## MoRuV2 (P4/mmm), point defect v_V^0, 32-atom cell
HSE06 hybrid DFT results
average DOS within approximately ±0.4 eV of the Fermi level: 0.443 states/eV per atom

## Al6Co2Cu3Ni (Cm), point defect Zn_Cu (site 2 of 3), 1 in 9
r2SCAN meta-GGA results
average DOS within approximately ±0.4 eV of the Fermi level: 0.287 states/eV per atom
spin polarisation near the Fermi level: -11.25 %
largest atomic spin magnetic moment: 0.757 μB

## Y4Ir4Ga (C2/m), neutral Ir interstitial, 27-atom cell
GGA-PBEsol results
average DOS within approximately ±0.4 eV of the Fermi level: 0.575 states/eV per atom

## C2N3Sc8 (C2/m)
BEEF-vdW results
remark: doubtful: the average over energy may be far from the value at the Fermi level itself, and can even change the other way
average DOS within approximately ±0.4 eV of the Fermi level: 0.513 states/eV per atom